DFT results

TiCoPdIn (space group P4/nmm) | DFT (r2SCAN) | electronic density of states near the Fermi level (within about 0.4 eV): 0.564 states/eV per atom | spin polarization near the Fermi level: 8.04 % | highest spin moment of any atom: 1.163 μ_B
LiCu3 (space group I4/mmm) | hybrid DFT (HSE06) | electronic density of states near the Fermi level (within about 0.4 eV): 0.241 states/eV per atom
Mo2Ni3Pt3 (space group R-3m), 1 + 1 superlattice | SCAN+rVV10 | electronic density of states near the Fermi level (within about 0.4 eV): 0.936 states/eV per atom | spin polarization near the Fermi level: 33.53 %
HfTiNi3CuGa2 (space group P3m1), 1 + 1 superlattice | LAK | electronic density of states near the Fermi level (within about 0.4 eV): 0.463 states/eV per atom
Ta5V5Ru2 (space group Pmma), 2 + 2 superlattice | DFT (PBEsol) | electronic density of states near the Fermi level (within about 0.4 eV): 0.851 states/eV per atom | shear modulus (VRH average): 84.78 GPa | Young's modulus (Voigt–Reuss–Hill average): 226.0 GPa | Voigt-Reuss-Hill Poisson ratio ν_VRH: 0.333 | polycrystalline P-wave velocity: 5.178 km s⁻¹ | polycrystalline shear wave velocity: 2.592 km s⁻¹
GdScCu4 (space group Pmna), 2 + 2 superlattice | DFT (r2SCAN) | electronic density of states near the Fermi level (within about 0.4 eV): 0.654 states/eV per atom | spin polarization near the Fermi level: 2.35 % | highest spin moment of any atom: 7.177 μ_B
CoPdPt6Si2Ge2 (space group P1), 2 + 2 superlattice | hybrid DFT (HSE06) | electronic density of states near the Fermi level (within about 0.4 eV): 0.216 states/eV per atom
LaZrCo2Ge2 (space group P-3m1) | DFT (PBEsol) | electronic density of states near the Fermi level (within about 0.4 eV): 0.710 states/eV per atom
LiCo2Si (space group Fm-3m) | HSE12s | electronic density of states near the Fermi level (within about 0.4 eV): 0.231 states/eV per atom | shear modulus (VRH average): 150.8 GPa | Young's modulus (Voigt–Reuss–Hill average): 360.8 GPa | elastic stiffness constant C11: 385.6 GPa | elastic stiffness constant C12: 104.5 GPa | elastic stiffness constant C44: 158.0 GPa
silver tetrafluoroaurate (AgAuF4) (space group Pmmn), 2 + 2 superlattice | r2SCAN+D3(BJ) | electronic density of states near the Fermi level (within about 0.4 eV): 0.429 states/eV per atom
Sc2AuCd (space group P4/mmm) | hybrid DFT (HSE06) | electronic density of states near the Fermi level (within about 0.4 eV): 0.517 states/eV per atom | maximum phonon frequency at Γ (simulation cell): 234.1 1/cm
TiNi5 (space group Cmmm) | DFT (PBEsol) | electronic density of states near the Fermi level (within about 0.4 eV): 1.113 states/eV per atom
TaNb2SiGe (space group Cmmm), 2 + 2 superlattice | DFT (PBEsol) | electronic density of states near the Fermi level (within about 0.4 eV): 0.546 states/eV per atom
TmAl3 (space group Pm-3m) | LDA+U | electronic density of states near the Fermi level (within about 0.4 eV): 1.250 states/eV per atom | spin polarization near the Fermi level: -75.39 % | highest spin moment of any atom: 1.347 μ_B
V5Cu (space group P4/mmm) | DFT (r2SCAN) | electronic density of states near the Fermi level (within about 0.4 eV): 1.234 states/eV per atom
PdB (space group Pnma) | AM05 | electronic density of states near the Fermi level (within about 0.4 eV): 0.395 states/eV per atom